Simulation summary

monoclinic Ag$_2$MgSe$_4$Si (space group Pc) by DFT-HSE06 → E$_f$ -0.65 eV per atom
triclinic ordered CaZr$_{0.5}$Ti$_{0.5}$GeO$_5$ (space group P-1) by r²SCAN+rVV10 → cell volume per atom 12.5 A^3/atom